{"compound": "amorphous Al2O3 capacitor with W(110) electrodes and 6.2 excess O atoms per nm²", "system": "model's only W atom bonded to eight W, one Al and one O in the electrode in a stack", "method": "PBEsol on r2SCAN geometries", "remark": "atoms' shifts narrowly missed their lab check; one small model of the interface; the stack has a lower, rebuilt form", "initial-state W 4f binding-energy shift (relative to the mean line inside the electrode) [eV]": -0.09}